Ag2HgSnSe2S2 in C2 by DFT-HSE06 -> computed minimum direct band gap 0.68 eV
(101̄0) HfN₂Sc surface in P6₃/mmc by DFT-r2SCAN -> workfunction 3.43 eV
CuAlTe2 in I-42d by r2SCAN+rVV10 -> shear modulus of elasticity 27 GPa, modulus of elasticity 70 GPa
(1 1 0) Au₇Li₂Pd₃ surface in Fmmm by r2SCAN+rVV10 -> workfunction 4.89 eV